At the HSE06-D3//r2SCAN+rVV10 level, 1,2,4-triazole adsorbed on β-Si3N4(0001) with 6.0 NH2 and 6.0 NH per nm² (intact molecule, surface coverage 0.67 nm^-2) (remark: not checked against measurements) shows an adsorption energy, negative when adsorption is favourable of -0.73 eV.

At the rev-vdW-DF2 level, CH2F2 on 1 ML fcc-site H preadsorbed on Ru(0001) (intact molecule, surface coverage 0.99 nm^-2) (remark: not checked against measurements) shows an adsorption energy, negative when adsorption is favourable of -0.18 eV.

According to r2SCAN+rVV10, ZnMe2 adsorbed on Si(100)-(2×1), with one H on each dimer atom (intact molecule, surface coverage 0.85 nm^-2) (remark: not checked against measurements; at best metastable, as a reacted form is lower in r2SCAN+rVV10) has an adsorption energy, negative when adsorption is favourable of -0.39 eV.

According to RPBE-D3//r2SCAN+rVV10, SiH3(NMe2) adsorbed on α-cristobalite SiO2(101) with 4.9 single silanols per nm² (intact molecule, surface coverage 0.61 nm^-2) (remark: the same calculation in r2SCAN+rVV10 missed its lab check) has an adsorption energy, negative when adsorption is favourable of -0.71 eV.